Simulation summary

Q: What does HSE06 (relaxed in HSE06) give for F on O's site in amorphous Ga2O3 (at an O site originally bonded to Ga at 1.83 Å, Ga at 1.93 Å, Ga at 1.95 Å) (remark: a learned potential made the glass; not checked against measurements; one site in one model)?
A: The energy of reaction of ½F2 with the oxygen vacancy of charge 0 to give a filled site of charge +1 (Fermi level at the bottom of the conduction band, negative if energetically favourable) is -4.00 eV and the energy of reaction of ½F2 with the oxygen vacancy of charge +2 to give a filled site of charge +1 (Fermi level at the bottom of the conduction band, negative if energetically favourable) is -5.17 eV.

Task: estimate the PBEsol on HSE06 geometries result for a hydrogen–hydrogen defect pair (H_i–H_i) in 4H-SiC (4H polytype, charge -1, spin 1/2, about C1 symmetry, nucleus: C with 4 Si at 1.86 to 1.90 Å and 1 H at 2.00 Å, 2.0 Å from the atom with the most spin) (remark: this charge is never the stable one).
Answer: carbon-13 contact hyperfine coupling 16.9 MHz, ¹³C anisotropic hyperfine parameter b (A∥ = a + 2b) 6.18 MHz and Voronoi spin population of the atom 0.059 electrons

Task: estimate the detailed balance with unit sticking on r2SCAN+rVV10//rev-vdW-DF2 result for SiCl2I2 adsorbed on Si-terminated PtSi(011) (axes b < a < c) (remark: the same calculation in rev-vdW-DF2 missed its lab check on binding energies; a pose with a barely broken bond is lower; some starts fell apart, so it may be short-lived).
Answer: log10(kd/s⁻¹) for desorption at 200 °C 11.0, log10(kd/s⁻¹) for desorption at 300 °C 12.0 and log10(kd/s⁻¹) for desorption at 400 °C 12.7

Q: What does HSE06 (partly with r2SCAN force constants) + T-matrix and Boltzmann transport give for substitutional tin on the boron site in zinc blende BP (F-43m) (1E20 defects/cc, defect charge +1, free-carrier scattering off) (remark: the same calculation in r2SCAN missed its lab check on dopants that give free carriers; from a small supercell, whose images affect the defect strongly)?
A: The average phonon-defect scattering rate at 1.5 THz due to force-constant changes only is 0.028 ns⁻¹, the average phonon-defect scattering rate at 2 THz due to force-constant changes only is 0.092 ns⁻¹, the average phonon-defect scattering rate at 3 THz due to force-constant changes only is 0.53 ns⁻¹, the average phonon-defect scattering rate at 4 THz due to force-constant changes only is 2.1 ns⁻¹, the average phonon-defect scattering rate at 6 THz due to force-constant changes only is 35 ns⁻¹ and the average phonon-defect scattering rate at 8 THz due to force-constant changes only is 120 ns⁻¹.

Q: What does rev-vdW-DF2 give for the reaction Si2H6* → 2 SiH3* on Si-terminated C54-TiSi2(111) precovered with 4.4 CH3CH(CH3)O per nm² (1.36 nm² of surface per periodic cell) (remark: this method missed its lab check on clean surfaces' barriers; the surface itself rearranges; an adsorbed state may be short-lived; the layer has a lower arrangement that the search missed; counts from the reactant's rearranged layer; the top may be too high, as its layer is in a higher form than the reactant's; the search may have missed a lower arrangement of the layer; only an estimate, as no saddle converged)?
A: The activation barrier for the back reaction starting from separately adsorbed products is 0.54 eV.

Task: estimate the DFT (r2SCAN) result for an O vacancy (charge +1; the missing O was bonded to 1 In and 2 Ga; nearest metals In at 1.2 Å, Ga at 2.6 Å, Ga at 3.1 Å, Ga at 3.3 Å and Zn at 3.4 Å) in amorphous oxide with a metal composition of In:Ga:Zn = 1:4:1 (remark: not checked against measurements; a learned potential made the glass; this form is never the stable one in HSE06).
Answer: rms width of the whole ESR spectrum from In, Ga and H hyperfine coupling 851.9 mT, rms width of the whole ESR spectrum from In, Ga and H hyperfine coupling with the dominant nucleus omitted 8.6 mT and spin-density participation ratio normalised to a cell of about 170 atoms 0.021

Q: What does r2SCAN-D4/SMD//B3LYP-D4 with no outer waters give for the aqueous conversion of [Zn(OH)3(H2O)]⁻ (distorted tetrahedral, singlet) to [Zn(OH)3]⁻ (trigonal planar, singlet) (water in the balanced reaction taken as liquid) (remark: not checked against measurements)?
A: The ΔG° at 25 °C is 7.7 kJ mol⁻¹.

Q: What does rev-vdW-DF2 give for the reaction PH* → H* + P* on Al/Ir-terminated IrAl(110) (remark: this method missed its lab check; the saddle is mainly another motion than the bond's breaking)?
A: The forward activation barrier from the adsorbed reactant is 0.51 eV.

Task: estimate the a mean-field microkinetic model on rev-vdW-DF2 (worse than guessing on published processes) result for AB-type thermal ALD of NiAl (A = Ni(acac)2, B = AlH(CH3)2) on mixed Al/Ni-terminated NiAl(110) (doses: 10 Pa for 2 s then 100 Pa for 10 s, with 5 s purges, acac: acetylacetonate) (remark: this model missed its lab check; the model has no sink for the precursor's carbon, so any that stays limits growth; saturation is unsure, as dense layers rebuild the surface; the cycles deposit an excess of the co-reactant's metal, off the film's composition, with solid C favoured; the co-reactant alone keeps depositing its own metal).
Answer: net per-cycle Al growth at 400 °C 1100 atoms/nm² and net per-cycle Ni growth at 400 °C 0.26 atoms/nm²

Q: What does r2SCAN ΔSCF give for an O atom (neighbours Zn at 1.93 Å (which has 4 O), Zn at 1.99 Å (5 O), Zn at 2.03 Å (6 O), In at 2.09 Å (5 O)) in amorphous InGaZnO4 (cooled at 270 K/ps) (defect-free, quenched sample 7) (remark: not checked against measurements; a learned potential made the glass)?
A: The O 1s BE shift vs. mean O BE of the defect-free film is -0.11 eV.

Q: What does r2SCAN on HSE06 geometries give for substitutional copper on the zirconium site in monoclinic ZrO2 (P21/c) (charge 0, spin 1/2, about C1 symmetry, nucleus: O with 3 Zr at 2.08 to 2.18 Å and 1 O at 2.38 Å, 2.38 Å from the atom with the most spin)?
A: The CQ(¹⁷O) is -2.69 MHz and the Voronoi spin population of the atom is 0.191 electrons.

Q: What does transition-state theory on optB88-vdW//r2SCAN+rVV10 give for H2O adsorbed on a full inhibitor layer of methanesulfonic acid (bound by MeSO3H + OH* → CH3SO3* + H2O; 4.2 per nm²) on amorphous HfO2 with 6.7 OH per nm² (1.19 nm² cell) (remark: r2SCAN+rVV10 missed its lab check on layers' densities and losses; one patch of a glass that a learned potential made)?
A: The activation energy for molecular desorption from the Arrhenius equation at 250 °C is 0.78 eV, the log10 of the rate coefficient for molecular desorption in s⁻¹ at 150 °C is 7.2, the log10 of the rate coefficient for molecular desorption in s⁻¹ at 250 °C is 9.0, the log10 of the rate coefficient for molecular desorption in s⁻¹ at 350 °C is 10.2 and the log10 of the rate coefficient for molecular desorption in s⁻¹ at 450 °C is 11.1.

Q: What does harmonic transition-state theory on RPBE//rev-vdW-DF2 give for the reaction CH3C(C)CHC* + O* → CH2C(C)CHC* + OH* on Ru(0001)?
A: The log10 of the forward rate constant in s⁻¹ at 200 °C, per site at unit coverages is -3.2, the log10 of the forward rate constant in s⁻¹ at 300 °C, per site at unit coverages is -0.4, the log10 of the forward rate constant in s⁻¹ at 400 °C, per site at unit coverages is 1.5 and the log10 of the reverse rate constant in s⁻¹ at 300 °C, per site at unit coverages is 6.8.

Q: What does CCSD(T)//ωB97X-D3(BJ) give for electron-impact cracking of SiFI gas to SiI⁺ + F + 2e⁻ (remark: not checked against measurements)?
A: The 0 K thermochemical limit for the reaction is 13.30 eV.

Q: What does transition-state theory on RPBE//r2SCAN+rVV10 give for the etch step *PtF + *F → PtF2(g) (the Pt is an adatom, and takes F from the terrace) on Pt(111) with 3.7 F/nm² on the terrace (simulation cell with a 1.07 nm² cross-section parallel to the surface) (remark: not checked against measurements; a higher saddle may lie on the way; its electronic state is in doubt; the products lie above the transition state)?
A: The log10 of the rate constant for crossing the barrier (in s⁻¹) at 25 °C is 7.5, the log10 of the rate constant for crossing the barrier (in s⁻¹) at 250 °C is 9.5 and the log10 of the rate constant for crossing the barrier (in s⁻¹) at 600 °C is 10.5.

Q: What does HSE06-D3(BJ)//r2SCAN+rVV10 give for HfI4 adsorbed on amorphous SiO2 with 4.1 OH per nm² (1.45 nm² cell) (remark: not checked against measurements; one patch of a glass that a learned potential made; the reference surface relaxed to a lower form; the slab has a lower form)?
A: The adsorption energy for molecular (undissociated) adsorption, negative if favourable is -1.64 eV.

Q: What does hybrid DFT (HSE06) give for interstitial Al in ZnTe (F-43m) (remark: a lower state may be missing; the guest may have taken a host atom's site; this method missed its lab check on levels)?
A: The PL FWHM (300 K, electron capture, initial charge +2) is 0.31 eV.

Task: estimate the PBEsol on r2SCAN geometries result for the superlattice intrinsic stacking fault (SISF) on (111) in AlTi (P4/mmm) (R = 1/6[11-2]) (remark: the same calculation in r2SCAN missed its lab check).
Answer: fault energy per unit area 164 mJ/m²

Q: What does transition-state theory on r2SCAN+rVV10 give for the reaction Hf-N + NH3 → Hf-NH2 + H-N of one molecule with one Hf-N bond in glassy Hf2Si2O5N2 (one typical 2 Å bond, attacked Hf coordination: 5 O + 1 N, leaving N coordination: 2 Si + 1 Hf, angles to the bond at that N: 100°, 139°) (remark: not checked against measurements; a learned potential made the glass; other bonds change too; the search is unsure in glasses with a metal; includes the molecule's move from another atom, where it may react more easily; the attacked bond doesn't fully break; a higher saddle may lie on the way; no tunnelling or back reaction)?
A: The log₁₀ of the elementary-step rate constant in s⁻¹ once the molecule has reached the bond, at 400 °C is 3.2 and the log₁₀ of the elementary-step rate constant in s⁻¹ once the molecule has reached the bond, at 900 °C is 7.4.

Q: What does transition-state theory on r2SCAN+rVV10 give for the etch step (*Ge)(*GeH)2GeH + HCl(g) → (*Ge)(*GeH)GeHCl + *GeH2 (HCl breaking the Ge-Ge chain bond) on Ge(110) with a monolayer of H (one on each outermost Ge atom) (computational cell spanning 1.36 nm² in the surface plane) (remark: this method missed its lab check on barriers)?
A: The log₁₀[r(1 Torr, 25 °C)/s⁻¹] for reaction from the gas phase (r per free site) is -26.0, the log₁₀[r(1 Torr, 250 °C)/s⁻¹] for reaction from the gas phase (r per free site) is -13.3, the log₁₀[r(1 Torr, 600 °C)/s⁻¹] for reaction from the gas phase (r per free site) is -6.4 and the log10 of the forward rate constant (s⁻¹) at 25 °C, starting from the adsorbed reactant is -19.2.

Q: What does DFT (r2SCAN) give for an O atom (of a hydroxyl; neighbours Ga at 1.96 Å (which has 3 O), Zn at 1.99 Å (4 O), In at 2.30 Å (5 O); H at 1.035 Å; 1.04 Å from the defect) at an O vacancy holding two H (charge +2; as one H on metal and a hydroxyl; the missing O was bonded to 2 In and 2 Ga; nearest metals Ga at 1.8 Å, Ga at 2.2 Å, In at 2.4 Å, In at 2.5 Å and Zn at 3.5 Å) in amorphous oxide with a metal composition of In:Ga:Zn = 4:2:3 (remark: not checked against measurements; a learned potential made the glass; without the cell's charged background, about 0.2 eV higher per unit of positive charge; with the core hole its sign may differ)?
A: The initial-state oxygen 1s core-electron binding energy minus its mean value in the film without defects is 1.39 eV and the defect-induced initial-state shift in the O 1s binding energy of the same atom is 1.80 eV.

Q: What does one-shot HSE06 on r2SCAN+rVV10 orbitals and geometries give for a free-standing (101)-cut membrane of rutile-structured TiO2 (P42/mnm) comprising 5 cationic layers (clean surface) (remark: not checked against measurements)?
A: The E_surf (mean of both faces) is 1.16 J/m^2.

Task: estimate the transition-state theory on ωB97M-V//r2SCAN+rVV10 result for tricarbonyl(trimethylenemethane)ruthenium adsorbed on a full inhibitor layer of benzoic acid (bound by PhCOOH + NH2* → C7H5O2* + NH3; 4.3 per nm²), less one molecule per cell, on a-Si3N4 with an areal density of 4.3 per nm² for NH2 and 4.3 per nm² for NH (cell footprint 1.16 nm², gas pressure set to 10 Pa) (remark: not checked against measurements; one patch of a glass that a learned potential made; the slab has a lower form; with estimated vibrations).
Answer: log₁₀ of the equilibrium fractional surface coverage of the undissociated molecule at 250 °C, reactions excluded -8.2

Task: estimate the DFT (r2SCAN) result for the hydrogen interstitial in sinoite (Si2N2O) (charge +1, C1 symmetry, local vibrational mode: the only one, mainly a stretch of N-H).
Answer: 1D anharmonic fundamental frequency along this mode 3109 cm⁻¹, anharmonic first-overtone frequency 6070 cm⁻¹, anharmonic fundamental ν01 after H → D isotopic substitution 2298 cm⁻¹, frequency ratio r = ω_H/ωD including anharmonicity 1.353 and relative anharmonic shift from the harmonic wavenumber -4.5 %

Q: What does r2SCAN+rVV10 give for an inhibitor layer of tris(dimethylamino)(methyl)silane (bound by SiMe(NMe2)3 → SiC5H15N2* + C2H6N*) on clean Mo(110) (supercell area 1.54 nm², surface density 0.7 molecules per nm²)?
A: The work function is 3.45 eV.

Q: What does r2SCAN+rVV10 give for rock salt GaN with Ca on 8.33% of the cation sites and Ge on 8.33% of the cation sites (stress-free, one quasi-random Ga40Ca4Ge4N48 cell)?
A: The effective coordination number (ECN) of Ga is 5.7, the average bond distance of Ga to its bonded neighbors is 2.111 angstrom, the effective coordination number (ECN) of Ge is 5.8, the average bond distance of Ge to its bonded neighbors is 2.043 angstrom, the effective coordination number (ECN) of Ca is 6.0 and the average bond distance of Ca to its bonded neighbors is 2.308 angstrom.

Task: estimate the DFT (PBEsol) result for substitutional silver on the titanium site in rock salt TiC (Fm-3m) (remark: not checked against measurements).
Answer: isotropic elastic dipole (positive for lattice expansion) 5.3 eV

Task: estimate the r2SCAN ΔSCF on r2SCAN+rVV10 geometries result for a surface O atom (bonded to 3 Ir, and to Al of the adsorbate; 0.1 Å above the adsorbate-free surface's top heavy atom) beside intact adsorbed AlEt3 on Ir(111), with a quarter layer of O in fcc hollows (2×2) (coverage 0.98 per nm²) (remark: its lab check passed, but had no case like this; at best metastable, as a reacted form is lower).
Answer: O 1s binding energy (referenced to the Fermi level, calibrated to one measured line) 530.57 eV

Q: What does PBEsol on HSE06 geometries give for a vacancy of P in zinc-blende GaP (F-43m) (charge 0, spin 1/2, about Cs symmetry, nucleus: P with 4 Ga at 2.35 to 2.39 Å, 4.54 Å from the atom with the most spin, mean of 2 alike) (remark: this charge is never the stable one; the isotropic part lacks core polarization; in a test radical the isotropic part was over 25% off the all-electron value)?
A: The ³¹P Fermi contact hyperfine constant is 50.8 MHz and the b(³¹P) (A∥ = a + 2b) is 8.49 MHz.

Task: estimate the r2SCAN+rVV10 result for a C atom (bonded to H, 2 C and Ru; one of 5 alike) of gaseous dicarbonyl(cyclopentadienyl)(ethyl)ruthenium (RuCpEt(CO)2) (molecule in isolation).
Answer: r(C-H) 1.08 angstrom, shortest C–C bond 1.41 angstrom, max. C-C bond distance 1.43 angstrom and r(C-Ru) 2.29 angstrom

Q: What does a collision-limit estimate on CCSD(T)//PBE0-D3(BJ) give for the gas-phase reaction AlCl2(dmp) → AlCl2 + dmp (dmp: 3-dimethylaminopropyl) (remark: not checked against measurements)?
A: The log10(k∞,max/s⁻¹) at 200 °C is -30.7, the log10(k∞,max/s⁻¹) at 300 °C is -21.6 and the log10(k∞,max/s⁻¹) at 400 °C is -15.3.

Q: What does DFT (r2SCAN) give for an ordered alloy with Ga substituting for 1 of 16 Si atoms in Si (Fd-3m) (cell formula Si15Ga, SG F-43m, charge 0, shear plane (111), shear direction [11-2], other σij = 0)?
A: The volumetric strain at a shear strain of 21% is -1.3 %, the volumetric strain at a shear strain of 24.5% is -1.9 %, the volumetric strain at a shear strain of 28% is -2.7 %, the volumetric strain at a shear strain of 31.5% is -3.5 %, the volumetric strain at a shear strain of 35% is -4.3 % and the volumetric strain at a shear strain of 38.5% is -5.4 %.